DFT results

| compound | symmetry | method | ΔEf [eV atom⁻¹] |
|---|---|---|---|
| half-Heusler ScAuSn | F-43m | PBEsol+SOC | -0.84 |
| YGaN2 | P4/mmm, tetragonal | GGA-PBE | -0.63 |